Computed values

amorphous Si2N2O, reaction Si-O + NH3 → Si-NH2 + H-O of one molecule with one Si-O bond, at one 1.67 Å bond picked for a low product, with the attacked Si bonded to 2 O and 2 N, and the leaving O to 2 Si at an angle of 89° to the bond / r2SCAN+rVV10 (remark: this method missed its lab check on reaction energies; a learned potential made the glass; other bonds change too) / Gibbs free energy of reaction at 25 °C with each gas at 1 bar: 0.57 eV / Gibbs free energy of reaction at 400 °C with each gas at 1 bar: 1.22 eV / Gibbs free energy of reaction at 900 °C with each gas at 1 bar: 2.04 eV
hydrogenated amorphous silicon carbonitride (SiCN:H) with 39% H (modelled as Si36N22C28H54), reaction Si-CH3 + HBr → Si-Br + CH4 of one molecule with one Si-CH3 bond, at one 1.87 Å bond picked for a low product, with the attacked Si bonded to 2 N and 2 C, and the leaving C to 3 H and 1 Si at angles of 110°, 111° and 113° to the bond / r2SCAN+rVV10 (remark: this method missed its lab check on reaction energies; the glass is a bond-switching model) / Δ<sub>r</sub>G at 25 °C and gas partial pressures of 1 bar each, with the by-product released as a gas: -1.25 eV / Δ<sub>r</sub>G at 400 °C and gas partial pressures of 1 bar each, with the by-product released as a gas: -1.21 eV / Δ<sub>r</sub>G at 900 °C and gas partial pressures of 1 bar each, with the by-product released as a gas: -1.12 eV
amorphous Hf2Si2O5N2, reaction Hf-N + HF → Hf-F + H-N of one molecule with one Hf-N bond, at one 2.09 Å bond picked for a low transition state, with the attacked Hf bonded to 3 O and 3 N, and the leaving N to 1 Si and 2 Hf at angles of 111° and 122° to the bond / r2SCAN+rVV10 (remark: this method missed its lab check on reaction energies; a learned potential made the glass; other bonds change too; the search is unsure in glasses with a metal; the molecule falls apart with no barrier; the attacked bond doesn't fully break) / Gibbs free energy of reaction at 25 °C with each gas at 1 bar: -1.29 eV / Gibbs free energy of reaction at 400 °C with each gas at 1 bar: -0.68 eV / Gibbs free energy of reaction at 900 °C with each gas at 1 bar: 0.11 eV
hydrogenated amorphous silicon carbonitride (a-SiCN:H, 21 at.% H, Si<sub>46</sub>N<sub>32</sub>C<sub>26</sub>H<sub>28</sub> cell), reaction Si-C + NH3 → Si-NH2 + H-C of one molecule with one Si-C bond, at one 1.88 Å bond picked as typical, with the attacked Si bonded to 2 N and 2 C, and the leaving C to 1 H and 3 Si at angles of 109°, 114° and 116° to the bond / r2SCAN+rVV10 (remark: this method missed its lab check on reaction energies; the glass is a bond-switching model; this glass's gap and easiest reactions may be those of defects) / Gibbs free energy of reaction at 25 °C with each gas at 1 bar: 0.63 eV / Gibbs free energy of reaction at 400 °C with each gas at 1 bar: 1.26 eV / Gibbs free energy of reaction at 900 °C with each gas at 1 bar: 2.05 eV
non-crystalline silicon oxycarbide containing 9 atom % C but no H (simulation cell Si<sub>42</sub>C<sub>10</sub>O<sub>64</sub>), reaction Si-C + H2 → Si-H + H-C of one molecule with one Si-C bond, at one 1.92 Å bond picked as typical, with the attacked Si bonded to 2 O and 2 C, and the leaving C to 4 Si at angles of 100°, 110° and 113° to the bond / r2SCAN+rVV10 (remark: this method missed its lab check on reaction energies; the glass is a bond-switching model) / Gibbs free energy of reaction at 25 °C with each gas at 1 bar: 1.75 eV / Gibbs free energy of reaction at 400 °C with each gas at 1 bar: 2.26 eV / Gibbs free energy of reaction at 900 °C with each gas at 1 bar: 2.96 eV
MgSiO<sub>3</sub> (amorphous), reaction Si-O + H2O → Si-OH + H-O of one molecule with one Si-O bond, at one 1.55 Å bond picked for a low transition state, with the attacked Si bonded to 4 O, and the leaving O to 1 Si and 1 Mg at an angle of 151° to the bond / r2SCAN+rVV10 (remark: this method missed its lab check on reaction energies; a learned potential made the glass; other bonds change too; the search is unsure in glasses with a metal; the attacked bond doesn't fully break) / Gibbs free energy of reaction at 25 °C with each gas at 1 bar: 0.20 eV / Gibbs free energy of reaction at 400 °C with each gas at 1 bar: 0.86 eV / Gibbs free energy of reaction at 900 °C with each gas at 1 bar: 1.70 eV
amorphous HfSiO4, reaction Hf-O + HCl → Hf-Cl + H-O of one molecule with one Hf-O bond, at one 2.11 Å bond picked as typical, with the attacked Hf bonded to 6 O, and the leaving O to 1 Si and 2 Hf at angles of 92° and 135° to the bond / r2SCAN+rVV10 (remark: this method missed its lab check on reaction energies; a learned potential made the glass; other bonds change too; the search is unsure in glasses with a metal; the attacked bond doesn't fully break) / Gibbs free energy of reaction at 25 °C with each gas at 1 bar: 1.35 eV / Gibbs free energy of reaction at 400 °C with each gas at 1 bar: 1.97 eV / Gibbs free energy of reaction at 900 °C with each gas at 1 bar: 2.77 eV
Si<sub>3</sub>N<sub>4</sub> (amorphous), reaction Si-N + H2S → Si-SH + H-N of one molecule with one Si-N bond, at one 1.78 Å bond picked for a low transition state, with the attacked Si bonded to 4 N, and the leaving N to 3 Si at angles of 108° and 112° to the bond / r2SCAN+rVV10 (remark: this method missed its lab check on reaction energies; a learned potential made the glass; other bonds change too; the molecule splits at another bond first; the attacked bond doesn't fully break) / Gibbs free energy of reaction at 25 °C with each gas at 1 bar: 3.07 eV / Gibbs free energy of reaction at 400 °C with each gas at 1 bar: 3.77 eV / Gibbs free energy of reaction at 900 °C with each gas at 1 bar: 4.67 eV